Calculated properties

UO₂Cl₂ (uranyl chloride) in Pnma, self-localized hole | r²SCAN | trapping energy E_trap: 0.79 eV | trap level above the valence band edge: 2.00 eV | lattice distortion energy: 1.21 eV
Mg4ZnSe5 in R3m, self-trapped hole | r²SCAN+rVV10 (remark: no self-trapped carrier was found) | trapping energy E_trap: 0.00 eV
chalcopyrite cadmium silicon arsenide, electron self-trapping | r²SCAN (remark: no self-trapped carrier was found) | trapping energy E_trap: 0.00 eV
calcium titanate-type magnesium aluminum oxide, electron self-trapping | r²SCAN (remark: no self-trapped carrier was found) | trapping energy E_trap: 0.00 eV
In₂Se₃ (diindium triselenide) in Cc, self-localized hole | r²SCAN+rVV10 (remark: no self-trapped carrier was found) | trapping energy E_trap: 0.00 eV
Cs2TeI6 in Fm-3m, self-trapped electron | r²SCAN+rVV10 (remark: no self-trapped carrier was found) | trapping energy E_trap: 0.00 eV
kyawthuite (bismuth antimonate), self-localized hole | r²SCAN | trapping energy E_trap: 0.43 eV | trap level above the valence band edge: 1.44 eV | lattice distortion energy: 1.01 eV | migration barrier: 0.06 eV
Cu₂Al₂Se₃S in C2, electron self-trapping | r²SCAN (remark: no self-trapped carrier was found) | trapping energy E_trap: 0.00 eV
SrAl₂S₄ (strontium thioaluminate) in Fddd, electron self-trapping | r²SCAN (remark: no self-trapped carrier was found) | trapping energy E_trap: 0.00 eV
Mg₈B₅N₁₀I in Imma, self-localized hole | r²SCAN | trapping energy E_trap: 0.33 eV | trap level above the valence band edge: 1.04 eV | lattice distortion energy: 0.71 eV | migration barrier: 0.19 eV
MgCdSi₂P₄ in I4̄, self-localized hole | r²SCAN (remark: no self-trapped carrier was found) | trapping energy E_trap: 0.00 eV
Rb₄Th₂(P₂Se₆)₃ in P1̄, self-localized hole | r²SCAN+rVV10 | trapping energy E_trap: 0.20 eV | trap level above the valence band edge: 0.49 eV | lattice distortion energy: 0.29 eV